DFT results

Calculations on HfBaTe3 in #63 with r2SCAN yield a ΔHf of -1.40 eV atom⁻¹.
With r2SCAN, we obtain for W4V8Hf7PtO48 in #1 a density ρ of 4.79 g/cm3, a formation energy ΔEcp relative to the most competing phases of 19 meV atom⁻¹ and a cohesive energy per atom of 6.53 eV atom⁻¹.
With r2SCAN, we obtain for Sr2InTaO6 in P21/c a r2SCAN high-frequency relative permittivity of 4.12.
Calculations on TiPtCl6 in #98 with r²SCAN+U yield a magnetic moment per atom of 0.00 Bohr magnetons per atom.
Calculations on ordered Mg0.5Zn0.5As in #29 with r2SCAN yield a hydrogenic donor binding energy of 3.4 meV, a donor Bohr radius of 94.6 Å and a static permittivity εs in the screened Coulomb potential of a point charge of 22.2.
With r2SCAN, we obtain for the (102) platinum manganese surface in #123 a surface formation energy of 2.07 J/m2.
Calculations on Mo4CuBi5O20 in #15 with r2SCAN yield a magnetic moment per atom of 0.00 Bohr magnetons per atom.
With r²SCAN+rVV10, against HSE06's band edges, we obtain for interstitial H in HfMgCu2Te4 in #111 a donor depth below Ec of 1.54 eV, an acceptor ionisation energy (EA − EV) of 0.79 eV, a depth ΔE of the deepest defect level from the closer of Ec and Ev of 0.79 eV and an E_f(H_i⁺, EF = E_VBM) of 1.19 eV.
Calculations on Sn5In2Ru8Ta3BaCs in #47 with r²SCAN+rVV10 yield a mean atomic volume of 18.8 Å³/atom.
With r²SCAN+rVV10, we obtain for TcRe2I9 in #11 a density ρ of 6.12 g/cm3, a formation energy ΔEcp relative to the most competing phases of 26 meV atom⁻¹ and a cohesive energy per atom of 3.08 eV atom⁻¹.
With r2SCAN, we obtain for Hg3Re3Hf5 in #129 a magnetic moment per atom of 0.00 Bohr magnetons per atom.
Calculations on the (010) surface of YPt4Cu6Au2 in Immm with r2SCAN yield a surface formation energy of 1.44 J/m2.
Calculations on CaY2Be2Si2O10 in P21/c with r2SCAN yield a mean atomic volume of 10.8 Å³/atom.
Calculations on GaHgGeI in #51 with HSE06+D3 yield a magnetic moment per atom of 0.00 Bohr magnetons per atom.
With r2SCAN, we obtain for the (01-12) HoNdB2N4 surface in #155 a surface formation energy of 1.38 J/m2.
With DD-r²SCANH with spin-orbit coupling, we obtain for BiGaSe3 in Ama2 a calculated E_gap of 1.70 eV.